{"compound": "CSc8Se3Te3", "space_group": "No. 166", "method": "r²SCAN", "reflectivity for light of wavelength 450 nm [%]": 23, "reflectivity for light of wavelength 550 nm [%]": 26, "reflectivity for light of wavelength 633 nm [%]": 38, "reflectivity for light of wavelength 650 nm [%]": 41}
{"compound": "In2Nb3S6", "space_group": "No. 155", "method": "r²SCAN+rVV10", "reflectivity for light of wavelength 450 nm [%]": 41, "reflectivity for light of wavelength 550 nm [%]": 36, "reflectivity for light of wavelength 633 nm [%]": 38, "reflectivity for light of wavelength 650 nm [%]": 40}
{"compound": "GeMnPt", "space_group": "No. 187", "method": "r²SCAN", "reflectivity for light of wavelength 450 nm [%]": 50, "reflectivity for light of wavelength 550 nm [%]": 52, "reflectivity for light of wavelength 633 nm [%]": 50, "reflectivity for light of wavelength 650 nm [%]": 50}
{"compound": "Cu2Ga5Sc5", "space_group": "No. 12", "method": "r²SCAN", "reflectivity for light of wavelength 450 nm [%]": 55, "reflectivity for light of wavelength 550 nm [%]": 54, "reflectivity for light of wavelength 633 nm [%]": 52, "reflectivity for light of wavelength 650 nm [%]": 51}
{"compound": "CaGe2IrRh", "space_group": "No. 119", "method": "r²SCAN", "reflectivity for light of wavelength 450 nm [%]": 39, "reflectivity for light of wavelength 550 nm [%]": 47, "reflectivity for light of wavelength 633 nm [%]": 47, "reflectivity for light of wavelength 650 nm [%]": 48}
{"compound": "BaCu3Se3", "space_group": "Pm-3n", "method": "r²SCAN", "reflectivity for light of wavelength 450 nm [%]": 31, "reflectivity for light of wavelength 550 nm [%]": 21, "reflectivity for light of wavelength 633 nm [%]": 14, "reflectivity for light of wavelength 650 nm [%]": 13}
{"compound": "Ba3Cu2Ge4", "space_group": "No. 12", "method": "r²SCAN", "reflectivity for light of wavelength 450 nm [%]": 36, "reflectivity for light of wavelength 550 nm [%]": 37, "reflectivity for light of wavelength 633 nm [%]": 41, "reflectivity for light of wavelength 650 nm [%]": 42}
{"compound": "Ga3La3Pd8", "space_group": "No. 12", "method": "r²SCAN", "reflectivity for light of wavelength 450 nm [%]": 48, "reflectivity for light of wavelength 550 nm [%]": 50, "reflectivity for light of wavelength 633 nm [%]": 55, "reflectivity for light of wavelength 650 nm [%]": 56}
{"compound": "La6SbS5", "space_group": "C2/m", "method": "r²SCAN+rVV10", "reflectivity for light of wavelength 450 nm [%]": 26, "reflectivity for light of wavelength 550 nm [%]": 15, "reflectivity for light of wavelength 633 nm [%]": 17, "reflectivity for light of wavelength 650 nm [%]": 24}
{"compound": "AuCa2Rh", "space_group": "No. 123", "method": "r²SCAN", "reflectivity for light of wavelength 450 nm [%]": 60, "reflectivity for light of wavelength 550 nm [%]": 58, "reflectivity for light of wavelength 633 nm [%]": 68, "reflectivity for light of wavelength 650 nm [%]": 69}
{"compound": "CrRh3", "space_group": "No. 221", "method": "r²SCAN", "reflectivity for light of wavelength 450 nm [%]": 68, "reflectivity for light of wavelength 550 nm [%]": 72, "reflectivity for light of wavelength 633 nm [%]": 77, "reflectivity for light of wavelength 650 nm [%]": 77}
{"compound": "Ni3Si2Zn", "space_group": "No. 191", "method": "r²SCAN", "reflectivity for light of wavelength 450 nm [%]": 46, "reflectivity for light of wavelength 550 nm [%]": 60, "reflectivity for light of wavelength 633 nm [%]": 65, "reflectivity for light of wavelength 650 nm [%]": 64}